Calculated properties

gamma-GaSe [R3m], Ru substituting for Ga (site 2 of 2), 1 in 14 by HSE06+D3(BJ) → calculated HOMO-LUMO energy gap ΔEHL 0.774 eV, total magnetic moment per cell 1 Bohr magnetons, maximum atom-resolved spin moment 0.660 Bohr magnetons
MgBi2O6 [P42/mnm] by DFT-LDA → calculated HOMO-LUMO energy gap ΔEHL 0.074 eV
4H-stannic sulfide, arsenic at the tin position, 1 in every 8 substituted by PBE0 → calculated HOMO-LUMO energy gap ΔEHL 0.000 eV
Eu₂CoS₂Te₂O₁₄ [P-1, No. 2] by HSE06 hybrid DFT → calculated HOMO-LUMO energy gap ΔEHL 0.213 eV, maximum atom-resolved spin moment 6.429 Bohr magnetons
Pb₄SnSe₂Te₃ [Fmm2, No. 42], antimony at the lead position (site 3 of 4), 1 in every 12 substituted by HSE06 hybrid DFT → calculated HOMO-LUMO energy gap ΔEHL 0.000 eV
TiSnPt₂S₈ (titanium tin platinum sulfide) [P2/m, No. 10], neutral antisite sulfur on the platinum sublattice (site 2 of 2), periodic cell with 24 atoms by SCAN+rVV10 → calculated HOMO-LUMO energy gap ΔEHL 0.000 eV
Nb₈As₃P₅ [Amm2, No. 38], neutral vacant niobium site (site 6 of 6), periodic cell with 32 atoms by HSE06 hybrid DFT → calculated HOMO-LUMO energy gap ΔEHL 0.000 eV
BaSi₂ (barium silicide) [Pnma, No. 62], beryllium at the silicon position (site 3 of 3), 1 in every 16 substituted by HSE06 hybrid DFT → calculated HOMO-LUMO energy gap ΔEHL 0.057 eV
tetragonal copper cadmium germanium selenide by HSE06 hybrid DFT → calculated HOMO-LUMO energy gap ΔEHL 0.862 eV
Hg₂Zn₂STe₃ [Cm, No. 8], antimony at the zinc position (next to 4 Te), 1 in every 8 substituted by SG4 → calculated HOMO-LUMO energy gap ΔEHL 0.000 eV
Sn₄Ge₅Si₇ [P3m1, No. 156], lead at the silicon position (site 5 of 7), 1 in every 21 substituted by HISS → calculated HOMO-LUMO energy gap ΔEHL 0.033 eV
Mg₃CdZn₂S₆ (magnesium cadmium zinc sulfide) [R3m, No. 160], chlorine at the sulfur position (site 5 of 6), 1 in every 18 substituted by HSE06 hybrid DFT → calculated HOMO-LUMO energy gap ΔEHL 0.000 eV
chalcostibite copper antimony disulphide [Pnma, No. 62], iodine at the sulfur position (4-fold site), 12.5% I doping by HSE06 hybrid DFT → calculated HOMO-LUMO energy gap ΔEHL 0.000 eV
CuO2F2 [C2/m], Sn substituting for Cu, 25% Sn by r2SCAN+D3(BJ)-ATM → calculated HOMO-LUMO energy gap ΔEHL 0.000 eV
In5Al2P4Sb3 [Cm] by TM → calculated HOMO-LUMO energy gap ΔEHL 0.000 eV
In2Al2NP3 [P3m1] by r2SCANh → calculated HOMO-LUMO energy gap ΔEHL 0.058 eV